Simulation summary

Ru(0001), with a quarter layer of O in hcp hollows (2×2), surface Ru atom (bonded to 9 Ru, and to S of the adsorbate; 1.2 Å below the adsorbate-free surface's top heavy atom) beside intact adsorbed PhSH, coverage 0.99 per nm²
functional: r²SCAN ΔSCF on r²SCAN+rVV10 geometries
remark: its lab check passed, but had no case like this; at best metastable, as a reacted form is lower
Ru 3d5/2 XPS peak position on a Fermi-referenced binding-energy scale calibrated with one measured line: 279.63 eV
Ru 3d5/2 CLS relative to the substrate component: -0.36 eV
initial-state Ru 3d5/2 chemical shift referenced to the substrate signal: -0.37 eV
final-state contribution to the Ru 3d5/2 core-level shift relative to the substrate peak: 0.01 eV

wurtzite SiC, 180° domain wall, (31-40) wall plane, array of kinks spaced 3.5 cells apart on an IDB*, wall moves as the kinks move, +2% equibiaxial strain in the (0001) plane
functional: r²SCAN+rVV10
remark: this method missed its lab check
wall-normal expansion: 4 pm

HCOOH(ads) → COOH(ads) + H(ads) on Mo(110) at a CH2CHCH2 precoverage of 2.7 nm⁻², periodic surface cell of 1.12 square nanometres
functional: harmonic transition-state theory on RPBE//rev-vdW-DF2
remark: any barrier to entering the layer is left out
log10(sr) at 300 °C, with sr the reactive sticking coefficient without blocking by the layer: -3.1

Si(111), with one Cl on each top Si atom, then modified (Cl replaced by F: 5.2 per nm²), recoil ejection of F from the surface, kick along the outward normal to the F atom, which has 1 F-Si bond to the surface and lies 0.45 Å below the highest atom, 1.15 nm² cell at 0 K
functional: r²SCAN
d(F–Si) for the bond to the surface before the kick: 1.61 Å
Bader effective charge of the struck fluorine atom before momentum transfer: -0.85 e

amorphous Ga-Zn oxide (Ga:Zn = 2:1), Ga atom (bonded to 4 O; 3.79 Å from the defect) at an O vacancy (charge +2; the missing O was bonded to 2 Ga and 1 Zn; nearest metals Zn at 2.6 Å, Ga at 2.9 Å, Ga at 3.0 Å, Ga at 3.1 Å and Ga at 3.2 Å)
functional: LAK on r²SCAN geometries
remark: such values missed their lab check; a learned potential made the glass
⁷¹Ga C_Q: -16.2 MHz

the (120) twin boundary in monoclinic HfO2
functional: GGA-PBEsol
remark: not checked against measurements; a lower structure may exist
grain boundary energy: 1.441 J/m^2

reduced-density amorphous InGaZnO4 (ρ = 4.75 g cm⁻³), O atom (neighbours Ga at 1.99 Å (which has 5 O), In at 2.01 Å (4 O), Zn at 2.02 Å (4 O); 2.78 Å from the defect) at interstitial H (charge -1; as H on metal; nearest metals Zn at 1.6 Å, In at 2.5 Å, Zn at 2.7 Å, Zn at 3.0 Å and In at 3.1 Å)
functional: HSE06 ΔSCF on r²SCAN geometries
remark: not checked against measurements; a learned potential made the glass; usually not the lowest form at this charge; includes a lasting rearrangement of the glass; without the cell's charged background, about 0.2 eV higher per unit of positive charge
O 1s binding energy relative to the average for oxygen in the defect-free film: -1.07 eV

interface model of orthorhombic Hf0.5Zr0.5O2(100) on a-Al2O3, Zr atom (bonded to 7 O at 2.06 to 2.34 Å; 4.1 Å into the orthorhombic Hf0.5Zr0.5O2 from the interface) in a stack
functional: HSE
remark: one small model of the interface; the alloy is an ordered stand-in
q_IAO(Zr) in the ground state: 1.62 e

gaseous ZrCp(NH2), name: amido(cyclopentadienyl)zirconium
functional: ωB97M-V//ωB97X-D3(BJ)
remark: the singlet is spin-contaminated, so the true gap is probably about twice this
singlet energy relative to the triplet (without ZPE): 0.11 eV

dehydrated amorphous SiO2 with strained, exposed Si sites and 1.4 free OH/nm², O atom (bonded to S) of intact adsorbed MeSO3H, adsorbed at a surface density of 0.69 × 10¹⁴ per cm²
functional: PBEsol ΔSCF on r²SCAN+rVV10 geometries
remark: its lab check passed, but had no case like this; one small patch, and a learned potential made the glass; the surface is metastable, as it has a lower form; at best metastable, as a reacted form is lower
O 1s core-electron binding energy (CEBE) from the adsorbate-free substrate's vacuum level on a scale anchored to one measured line: 539.00 eV
O 1s CLS relative to the substrate component: 0.82 eV

gas-phase reaction Zn(OiPr)2 + HF → ZnF(OiPr) + iPrOH
functional: transition-state theory on CCSD(T)//PBE0-D3(BJ)
remark: not checked against measurements; the saddle lies below the separated products; the reactants first form a complex; the barrier from the reactants' complex may be much higher
log10 of the rate per molecule in s⁻¹ at a co-reactant partial pressure of 100 Pa and 300 °C: 6.9
log10 of the rate per molecule in s⁻¹ at a co-reactant partial pressure of 100 Pa and 400 °C: 6.2

metathesis reaction TiBr4 + BCl3 → TiBr3Cl + BBrCl2 in the gas phase
functional: transition-state theory with Eckart tunneling on r²SCAN-D4//ωB97X-D3(BJ)
remark: not checked against measurements
log10 of the high-pressure-limit rate constant (cm³ molecule⁻¹ s⁻¹) at 100 °C: -21.5
log10 of the high-pressure-limit rate constant (cm³ molecule⁻¹ s⁻¹) at 200 °C: -19.9
log10 of the high-pressure-limit rate constant (cm³ molecule⁻¹ s⁻¹) at 300 °C: -18.9
log10 of the high-pressure-limit rate constant (cm³ molecule⁻¹ s⁻¹) at 400 °C: -18.1

gas-phase electron-impact dissociative ionization FeBr + e⁻ → Fe⁺ + Br + 2e⁻
functional: r²SCAN-D4//ωB97X-D3(BJ)
remark: not checked against measurements; includes a large, rough spin-orbit shift; a ground state's spin is unsure
minimum energy thermochemically required for the reaction at 0 K: 11.05 eV

SiO2 on relaxed Si0.25Ge0.75(001), mean line of the regular Si atoms inside the Si0.25Ge0.75 in a stack
functional: r²SCAN ΔSCF on HSE06 geometries
remark: one small model of the interface; the alloy is an ordered stand-in
Si 2p binding energy relative to the Si0.25Ge0.75 VBM, calibrated to one measured peak: 99.84 eV

WS + O⁻ channel of DEA to gaseous WOS
functional: ωB97M-V//ωB97X-D3(BJ)
remark: not checked against measurements; a ground state's spin is unsure; spin-contaminated
minimum energy thermochemically required for the reaction at 0 K: 5.37 eV

[SnF2(H2O)4]²⁺ + F⁻ = [SnF3(H2O)3]⁺ + H2O in aqueous solution
functional: PBE0-D3(BJ)/SMD//B3LYP-D4 with 12 explicit outer waters
remark: the same calculation in ωB97M-V/SMD missed its lab check; the method's mean absolute error on like measurements is 2.2 log units
log10 of the association constant at 25 °C: 3.8

pristine (0001) facet of β-phase Si3N4, C atom (bonded to 3 H and In; one of 2 alike) of intact adsorbed InMe3, adsorbed at a surface density of 0.67 × 10¹⁴ per cm²
functional: r²SCAN ΔSCF on r²SCAN+rVV10 geometries
remark: not checked against measurements; the surface is metastable, as it has a lower form; partly dissociated, with a bond stretched by over 18%; at best metastable, as a reacted form is lower
C 1s BE shift relative to C coordinated to 3 H and one In in trimethylindium (TMI) vapor: 0.07 eV
initial-state part of the C 1s shift (relative to C bonded to 3 H and In in gaseous InMe3): 1.28 eV
final-state (screening) part of the C 1s shift (relative to C bonded to 3 H and In in gaseous InMe3): -1.21 eV

CN adsorbed on Al/Ni-terminated NiAl(110) precovered with 6.4 CN per nm², periodic surface cell of 0.94 square nanometres
functional: rev-vdW-DF2
remark: this method missed its lab check on clean surfaces; the layer rearranges into a higher form than its reference, and a lower one may exist
formation energy relative to CH4(g), NH3(g) and H2(g): 3.10 eV
ΔE_ads relative to the clean surface (positive = weaker adsorption): 0.83 eV

interstitial O in amorphous In-Ga oxide (In:Ga = 3:1), at a site where it rests at charge 0 as a peroxide ion, with O bonded to In at 2.12 Å, In at 2.24 Å, and O bonded to In at 2.20 Å, In at 2.28 Å
functional: HSE
remark: a learned potential made the glass; not checked against measurements, and a related check on crystals missed; a single hole may be bound too weakly; one site in one model
(0/−1) thermodynamic transition level below the conduction band edge: 0.10 eV
(−1/−2) thermodynamic transition level below the conduction band edge: 0.86 eV
(0/−1) thermodynamic transition level above the valence band edge: 2.15 eV
(−1/−2) thermodynamic transition level above the valence band edge: 1.39 eV

bare TiN(100) surface, reaction MoO2Cl* → MoO2* + Cl* (further dissociation; following MoO2Cl2 → MoO2Cl* + Cl*; the grafted Mo is bonded to one N and one Ti of the surface), 1.16 nm² simulation cell
functional: r²SCAN+rVV10
remark: other bonds change too
zero-point vibrational energy correction to the barrier height: -0.01 eV
zero-point correction to ΔE_rxn: -0.01 eV

antipolar Pbca phase of Hf0.5Zr0.5O2 with Al substituted on 6.25% of the cation sites and 1.56% of the O sites vacant for charge compensation, in-plane lattice fixed to the polar phase's (111) plane at 0% biaxial strain, most stable orientation of this phase, one Hf15Zr15Al2O63 special quasirandom structure
functional: HSE06 on r²SCAN+rVV10 geometries
remark: not checked against measurements
energy referenced to the polar Pca21 film: 7.1 meV per formula unit

amorphous TiO2 with 4.1 OH/nm², reaction O-H* + Ru(EtCp)2 → O-Ru(EtCp)* + EtCpH (Ru(EtCp)2 = bis(ethylcyclopentadienyl)ruthenium) at a full inhibitor layer of butanethiol (bound by BuSH + OH* → C4H9S* + H2O; 2.7 per nm²), 1.46 nm² periodic slab model
functional: HSE06-D3(BJ)//r²SCAN+rVV10
remark: not checked against measurements; one patch of a glass that a learned potential made; the separated products may be too high
overall energy change of reaction from isolated reactants to isolated products: 1.99 eV

HfZrO4 (Pc), vacancy of Hf, polar orthorhombic phase, Hf and Zr in alternate (001) planes, charge -3, spin 1/2, about C1 symmetry, nucleus: O with 1 Hf at 2.11 Å, 1 Zr at 2.14 Å and 1 O at 2.20 Å, with the most spin
functional: PBEsol on HSE06 geometries
remark: this charge is never the stable one
isotropic ¹⁷O HFCC: -25.3 MHz
¹⁷O axial hyperfine parameter b with A∥ = a + 2b: -101 MHz
oxygen-17 quadrupole coupling constant (QCC): -10.5 MHz
Voronoi spin population of the atom: 0.676 electrons

electron-induced dipolar dissociation of gaseous BCl2(NCO) into BCl2⁺ and NCO⁻
functional: CCSD(T)//ωB97X-D3(BJ)
remark: not checked against measurements
minimum energy thermochemically required for the reaction at 0 K: 9.43 eV

a-In–Ga–Zn–O with cation ratio In:Ga:Zn = 1:3:2, O atom (neighbours Ga at 1.82 Å (which has 4 O), Zn at 1.89 Å (4 O), In at 2.10 Å (5 O); 2.66 Å from the defect) at interstitial H (charge -1; as H on metal; nearest metals Zn at 1.8 Å, In at 1.9 Å, Ga at 2.7 Å, In at 3.2 Å and Ga at 3.2 Å)
functional: r²SCAN
remark: such values missed their lab check; a learned potential made the glass; usually not the lowest form at this charge
NQCC C_Q for ¹⁷O: 5.30 MHz
quadrupolar asymmetry: 0.55

Sb-doped SiGe (F-43m, 3.7×10²⁰ cm⁻³, 1.56% of Ge sites substituted), chemically ordered alloy, periodic neutral impurities, r2SCAN lattice of the undoped host
functional: r²SCAN
remark: not checked against measurements
Δ(EF − E_CBM) on switching on spin-orbit coupling for the pristine host in the rigid-band approximation (RBA) at the same n-type carrier density: 0.000 eV

gaseous aminotrimethylsilane (SiMe3(NH2)), N atom (bonded to 2 H and Si), isolated molecule
functional: RPBE ΔSCF on r²SCAN+rVV10 geometries
nitrogen 1s ionisation energy referred to the vacuum level and calibrated against one measured line: 404.01 eV
N 1s core-level shift with respect to N bound to 3 H atoms in gaseous NH3: -1.51 eV

self-trapped-hole peroxide state (q = +2) in a-In-Ga-Zn-O with In:Ga:Zn = 10:1:1, on atoms up to a few Å from a valence-band-edge O atom initially bound to Zn at 1.91 Å and to In at 2.09 and 2.11 Å
functional: DD-PBE0
remark: a learned potential made the glass; not checked against measurements, and a related check on crystals missed; a single hole may be bound too weakly; one site in one model; a lower form of another sort isn't counted
effective U of the defect: -0.80 eV

the aqueous equilibrium [MoF(OH)3(H2O)2] ⇌ [MoF(OH)4(H2O)]⁻ + H⁺
functional: LC-ωPBE-D3(BJ)/SMD//B3LYP-D4 with no outer waters and a literature proton hydration energy
remark: the same calculation in ωB97M-V/SMD missed its lab check; the method's mean absolute error on like measurements is 4.1 log units
pKa value at 25 °C: 8.6

elementary step CH3C(N)NC(CH2)CH2* → CH2C(CH2)NC(CH2)N* + H* on the Ni-terminated (100) surface of δ-Ni2Si (axes b < a < c)
functional: harmonic transition-state theory on RPBE//rev-vdW-DF2
log10 k_fwd (s⁻¹) at 200 °C: -2.1
log10 k_fwd (s⁻¹) at 300 °C: 0.4
log10 k_fwd (s⁻¹) at 400 °C: 2.1
log10 of the site-normalized backward rate constant in s⁻¹ at unit coverages, 300 °C: 9.8

clean (110) surface of tungsten, reaction HfCp(NMe2)3 → C11H22HfN3* + H* (by C-H scission; HfCp(NMe2)3 = (cyclopentadienyl)tris(dimethylamido)hafnium) at a full inhibitor layer of trimethoxy(propyl)silane (bound by Si(nPr)(OMe)3 → SiC5H13O2* + CH2O* + ½ H2; 2.0 per nm²), 1.48 nm² periodic slab model
functional: r²SCAN+rVV10
remark: not checked against measurements; the inhibitors move aside, over an unknown barrier
apparent activation energy relative to the separated reactants: 0.76 eV
activation barrier from the adsorbed state: 1.68 eV
change in transition-state energy on inhibition, inhibited minus uninhibited, most favourable site on each surface: 3.98 eV

TiSi2 (Fddd, orthorhombic), O atoms dispersed at random in the lattice interstices, N_defects/N_sites = 6.2/100
functional: GGA-PBEsol
remark: the interstitials may not be on their most stable site
r.m.s. atomic displacement √⟨u²⟩ relative to the lattice sites: 0.18 Å
largest principal strain against the perfect crystal at equal volume (in any cell, uncertain by up to 2 points): 1.0 %
average number of Si neighbors per interstitial atom: 2
average number of Ti neighbors per interstitial atom: 0.3